* ordered In0.5Ga0.5S (No. 160), nanosheet, 1L nanosheet: PBE+D3(BJ) hole mass (harmonic mean over directions) 3.608 m_e
* HgPdCs2I6 (No. 139): PW91 (remark: doubtful) hole mass (harmonic mean over directions) 1.104 m_e